* PtNiTe<sub>2</sub> (10-10) (P-3m1), film thickness 3.6 Å: optB88-vdW (remark: doubtful: it includes the strain energy of another functional's geometry) surface energy σ 0.6 J/m^2
* BaPd<sub>2</sub>SbBi (010) (Pmm2), film thickness 7.3 Å: r²SCAN WF 3.7 eV